Computed values

Within HSE06, ordered RbKZnSi0.5Ge0.5 in Amm2, #38 is found to have an electron effective mass of 0.46 m_e. K2TlPO4 in I-42m was studied in PBEsol (remark: doubtful), where its hole mass (harmonic mean over directions) equals 4.263 m_e.